hybrid DFT (HSE06) run on cubic CaFeO3 [Pm-3m], on the lattice of SrFeO3 finished: min. optical phonon freq. at Γ (imag. as negative) = 47.37 1/cm
SevenNet-l3i5+D3(BJ) (machine-learned potential) run on ordered Zn₀.₅Hg₀.₅Te [P3m1, trigonal] finished: heat of formation = -0.23 eV atom⁻¹
hybrid DFT (HSE06) run on Cs₂SeI₄ [I4/mmm, tetragonal] finished: calculated density = 3.732 g/cm3, mean nearest-neighbour (NN) spacing = 3.146 Å, unit cell dimension a = 8.536 Å, c-axis lattice parameter = 10.41 Å, average distance from the Se site to its 4 nearest neighbors = 2.809 Å
SCAN run on TaAu₂ [P6/mmm, hexagonal] finished: volume per atom = 16.9 A^3/atom